According to EAM (force field), FePd2Ni5 (I4/mmm) has a lowest optical phonon at the zone centre (negative if imaginary) of 113.9 cm⁻¹. At the PET-OMAD-S+D3(BJ) (machine-learned potential) level, Sc2Se3 (P-3m1) shows a lowest optical phonon at the zone centre (negative if imaginary) of 72.18 cm⁻¹. According to PET-MAD-S 1.6 (machine-learned potential), Ca4AuSnN2 (Amm2) has a lowest optical phonon at the zone centre (negative if imaginary) of 54.73 cm⁻¹. According to MACE-MPA-0 (machine-learned potential), Ru3CoNi2 (Cm) has a lowest optical phonon at the zone centre (negative if imaginary) of 105.8 cm⁻¹. According to PBEsol, HfAuCuZn (F-43m) has a lowest optical phonon at the zone centre (negative if imaginary) of 111.0 cm⁻¹. According to SevenNet-0 (machine-learned potential), CdIn4Sb4S (R3m) has a lowest optical phonon at the zone centre (negative if imaginary) of 22.23 cm⁻¹. According to PBEsol, Mg4PtCu (I422) has a lowest optical phonon at the zone centre (negative if imaginary) of 125.9 cm⁻¹. According to PBEsol, Hf3N (R-3c) has a lowest optical phonon at the zone centre (negative if imaginary) of 87.85 cm⁻¹.